DFT results

At the MS0 level, Rb2SnMg2Te4 (space group C2/m) shows an E_form of -0.89 eV/atom.
According to PBEsol, RbSrBi (space group P4/nmm) has an E_form of -0.69 eV/atom.
According to vdW-DF3-opt1, Al2Ga3InSb6 (space group C222) (remark: doubtful: it includes the strain energy of another functional's geometry) has an E_form of -0.13 eV/atom.
At the SevenNet-0 (machine-learned potential) level, ZnMg3Se4 (space group I-42m) shows an E_form of -1.11 eV/atom.
At the optB88-vdW level, CdAu3 (space group Pm-3m) shows an E_form of -0.13 eV/atom.
According to HSE06, Sr4K (space group R-3m) has an E_form of 0.08 eV/atom.
According to r2SCAN-L, RhHgTlI6 (space group P312) has an E_form of -0.53 eV/atom.
At the PBEsol level, ZnAg2MgBa (space group Imm2) shows an E_form of -0.18 eV/atom.
According to r2SCAN, BaYAgS2Te (space group Cmcm) has an E_form of -1.72 eV/atom.
At the PBEsol level, lutetium pyrogermanate (space group C2/m) shows an E_form of -2.67 eV/atom.
At the GAM level, Ga3Zr5HfN3 (space group Cm) shows an E_form of -0.83 eV/atom.
At the OFR2 level, InPdHfMg (space group F-43m) shows an E_form of -0.37 eV/atom.